Simulation summary

AgCu2AsSe4 (Fmm2) by r2SCAN -> D(E) averaged from about 0.4 eV below to about 0.4 eV above E_F 0.228 states/eV per atom
Ta₅Si₃ (Fmmm, orthorhombic), iron-on-silicon substitution (10-fold site), 1 of 12 replaced by HSE06 -> D(E) averaged from about 0.4 eV below to about 0.4 eV above E_F 0.264 states/eV per atom, spin polarization ratio near the Fermi energy -11.29 %, net μ_spin per cell 3.251 Bohr magnetons, maximum local spin moment 3.189 Bohr magnetons
HfPtAl (P6̄2m, hexagonal), palladium-on-platinum substitution (next to 3 Al and 6 Hf), 1 of 9 replaced by LDA -> D(E) averaged from about 0.4 eV below to about 0.4 eV above E_F 0.368 states/eV per atom
TaNbSi (Fmmm, orthorhombic) by r2SCAN -> D(E) averaged from about 0.4 eV below to about 0.4 eV above E_F 0.603 states/eV per atom
kotulskite (PdTe) (P63/mmc), Nb substituting for Pd, 1 in 16 by HSE12s -> D(E) averaged from about 0.4 eV below to about 0.4 eV above E_F 0.486 states/eV per atom
Rh₂PdSb (I4/mmm, tetragonal), neutral missing palladium atom, 32-atom simulation cell by HSE06 -> D(E) averaged from about 0.4 eV below to about 0.4 eV above E_F 0.601 states/eV per atom
Sr₂MgAu₄Ge₃ (P4̄m2, tetragonal), neutral oxygen at an interstitial site, 30-atom simulation cell by HSE03 -> D(E) averaged from about 0.4 eV below to about 0.4 eV above E_F 0.332 states/eV per atom
U₂Rh₂In (P4/mbm, tetragonal), platinum-on-rhodium substitution, 8.33% Pt-doped by r2SCAN -> D(E) averaged from about 0.4 eV below to about 0.4 eV above E_F 1.243 states/eV per atom, spin polarization ratio near the Fermi energy 50.07 %, net μ_spin per cell 26.08 Bohr magnetons, maximum local spin moment 2.076 Bohr magnetons